Crystal & Space group & System & Method & Remark & Result \\
\hline
Si dangling bond (backed by three O) near the interface of nitrided SiO2 on Si0.75Ge0.25(110) strained to Si & - & depth in a-SiO2 = 6.1 Å, relative to interface 1 & HSE & one site in one model; one charge is only metastable; this method missed its lab check & trap energy ET − EV for the 0/-1 transition, with respect to the Si0.75Ge0.25 valence band 1.84 eV \\
α-cristobalite SiO2(101) with 4.9 single silanols per nm² & - & Si atom (in C2H6Si; bonded to 2 C, and to O of the surface) of the adsorbed product of the step O-SiMe2(NMe2)* + H → O-SiMe2* + HNMe2 (earlier: SiMe2(NMe2)2 binds at O-H and loses NMe2 as HNMe2), coverage 0.61 per nm² & PBEsol ΔSCF on r2SCAN+rVV10 geometries & its lab check passed, but had no case like this; the product may have lower forms & Si 2p3/2 binding energy (referenced to the vacuum level of the adsorbate-free surface, calibrated to one measured line) 106.95 eV; Si 2p3/2 BE shift from the substrate signal -1.45 eV \\
isolated neutral Ge–In diatomic system & - & vs. Ecm, classical scattering on the repulsive part of V(r), lowest state found & scalar-relativistic ωB97M-V & not checked against measurements & transport cross-section σtr at E = 100 eV 4.51 Å²; transport cross-section σtr at E = 300 eV 2.92 Å²; transport cross-section σtr at E = 1000 eV 1.61 Å² \\
O in place of one Al atom 5.7 Å below the Al-terminated NiAl(100) surface & - & O relaxes off the site & RPBE on rescaled rev-vdW-DF2 geometries & the same calculation in rev-vdW-DF2 missed its lab check on pure metals; the clean slab may be magnetic & reaction energy for substituting O for Al, consuming H2O(g) and releasing H2(g) and Al(s) 3.99 eV \\
beta-N4Si3 & #176 & Al atom occupying a Si lattice site, charge 0, spin 1/2, about Cs symmetry, nucleus: Si with 4 N at 1.72 to 1.77 Å, 1.77 Å from the atom with the most spin, mean of 2 alike & DD-PBE0 on HSE06 geometries & - & integrated spin magnetization in the atom's Voronoi volume 0.001 electrons \\
bare Mo(110) & - & surface Mo atom (bonded to 10 Mo, and to 2 C of the adsorbate; level with the adsorbate-free surface's top heavy atom; one of 3 alike) beside intact adsorbed benzaldehyde, coverage 0.89 per nm² & r2SCAN on r2SCAN+rVV10 geometries & - & ground-state q_Bader(Mo) 0.33 e; Mo Bader charge (core-hole state, incl. hole charge) -0.13 e \\
gas-phase dissociative ionization e⁻ + SnF4(py) → SnF4⁺ + pyridine + 2 e⁻ & - & py: pyridine & ωB97M-V//ωB97X-D3(BJ) & not checked against measurements & reaction threshold energy from thermochemistry at 0 K 15.32 eV \\
bare Cu(111) surface & - & reaction RuCp2 → Ru(C5H5)* + C5H5* (dissociative adsorption), 0.88 nm² supercell & RPBE//r2SCAN+rVV10 & not checked against measurements & precursor-state adsorption energy before reaction (negative = bound) 0.45 eV; energy of the product relative to the separated reactants 2.41 eV; best-site reaction energy, separated reactants to product (best of the sites found) 1.83 eV \\
clean monoclinic ZrO2(-111) slab & - & C atom (in C9H24HfN3; bonded to 3 H and N; one of 3 alike) of the adsorbed product of the step Hf(NEtMe)4 → Hf(NEtMe)3* + NEtMe*, coverage 0.75 × 10¹⁴ cm⁻² & PBEsol ΔSCF on r2SCAN+rVV10 geometries & its lab check passed, but had no case like this; the product may have lower forms & C 1s binding energy (referenced to the vacuum level of the adsorbate-free surface, calibrated to one measured line) 290.54 eV \\
amorphous In-Ga-Zn oxide (In:Ga:Zn = 1:1:2) & - & Zn atom (neighbours O at 1.90, 1.93 and 1.98 Å; nearest metal Ga at 3.08 Å; 2.06 Å from the defect) at an O vacancy (charge +1; the missing O was bonded to 1 Ga and 3 Zn; nearest metals Ga at 1.6 Å, Zn at 2.0 Å, Zn at 2.1 Å, Zn at 2.3 Å and Zn at 3.3 Å) & HSE06 on r2SCAN geometries & not checked against measurements; a learned potential made the glass; the isotropic part lacks core polarization; this form is never the stable one in HSE06 & A_iso(⁶⁷Zn) 31.3 MHz; zinc-67 principal hyperfine parameter A of smallest magnitude 26.6 MHz; principal value of A(⁶⁷Zn) with the second-largest magnitude 27.5 MHz; principal ⁶⁷Zn hyperfine coupling constant of largest magnitude 39.7 MHz \\
the gas-phase reaction Ru(C2H5)Cp(CO)2 + SiH(OSiH3)3 → RuHCp(CO)2 + Si(OSiH3)3(CH2CH3) & - & second reactant: a molecular model of a hydride; surface modeled: silica & ωB97X-D3(BJ) & - & transition-state entropy at 298 K and 1 bar (relative to the separated reactants, singlet path) -207.2 J/(mol K); zero-point contribution to the transition-state enthalpy (relative to the separated reactants, singlet path) -1.6 kJ/mol \\
B(OH2) + F⁺ dissociation channel of isolated BF(OH2)⁺ & - & - & ωB97M-V//ωB97X-D3(BJ) & not checked against measurements & D(0 K) 17.05 eV \\